Calculated properties

Calculations on Cs3Rb3NiF8 (space group R-3m) with r²SCAN+U yield a VB effective density of states at 300 K of 1.4e+21 per cm³, a valence-band separation Ev1 − Ev2 within the VBM spin channel of 0.00 eV and a magnitude of the VBM offset between spin channels of 0.22 eV.